Simulation summary

Compound	Symmetry	Case	Functional	Result
orthorhombic Li5NBr2	Immm	-	HSE06	conduction-band effective mass 0.36 mₑ
ZrTaCSn	P63mc	-	PBEsol	mean atomic volume 16.3 A^3/atom
tetragonal Zr4MnPd3	P4/mmm	-	PET-OMat-S (machine-learned potential)	E_form -0.51 eV per atom
tetragonal LaNiO2	P4/mmm	ε_[001] = +2.4%, uniaxial	PBEsol	DOS near EF (about ±0.2 eV) 0.318 states/eV per atom; mean carrier speed at the Fermi energy 4.894 10⁵ m/s; spin polarization around the Fermi energy -10.26 %; maximum site-projected spin moment 0.142 μ_B